| Formula | Symmetry | Functional | Electric field gradient (EFG) Vzz at vanadium nuclei [×10²¹ V/m²] | ηQ(V) | Magnitude of CQ(V) [MHz] | V NQR frequency ν_NQR (highest line) [MHz] | Electric field gradient (EFG) Vzz at manganese nuclei [×10²¹ V/m²] | ηQ(Mn) |
|---|---|---|---|---|---|---|---|---|
| MnVAs₂ | Pnnm, no. 58 | r2SCAN | -3.07 | 0.76 | 3.86 | 0.776 | -3.64 | 0.46 |